With DFT-HSE06, we obtain for a Si dangling bond (backed by three Si) with As in place of the Si near the interface of SiO2 on Si0.75Ge0.25(001) strained to Si (located in Si₀.₇₅Ge₀.₂₅, interface 2 at a distance of 0.8 Å) (remark: one site in one model; shallow levels aren't counted) a sole stable charge state within the Si₀.₇₅Ge₀.₂₅ band gap of 0.00 e.